Ti5Li3 (P4/mmm) by HSE06 → calculated bandgap energy 0.00 eV
Pb2Mg2SSe3 (P3m1) by PBEsol → hole effective mass (harmonic mean over directions) 0.567 m0
Ru3NiGa4 (R-3m, #166) by PBEsol → calculated bandgap energy 0.00 eV
GaBN2 (R3m, #160) by PBEsol → min. optical phonon freq. at Γ (imag. as negative) 260.0 cm⁻¹, mean electronic dielectric constant ε∞ 5.444, n∞ (orientational average) 2.333, birefringence (ne − no) 0.052
NbMo7 (P4/mmm, #123) by r2SCAN → a 4.480 angstrom, c-axis length 6.354 angstrom, calculated density 9.957 g/cm3, average distance from each atom to its closest neighbor 2.741 angstrom, shortest bond length from Nb to its first coordination sphere 2.755 angstrom, longest center-to-vertex distance in the Nb coordination polyhedron 2.755 angstrom
Na2PbZn2S4 (C2/m, #12) by PBEsol → calculated smallest direct gap 1.589 eV
Y5ScSb6 (C2/m) by r2SCAN → volume per atom 29.2 Å^3/atom
CrRuFeGa (F-43m, #216), same cell size and shape as CrRuFeAl by LAK → mean density of states in a window of roughly ±0.2 eV centred on EF 0.883 states/eV per atom, average vF 2.429 10⁵ m/s, spin polarization around the Fermi energy -13.96 %, highest spin magnetic moment among all atomic sites 2.840 Bohr magnetons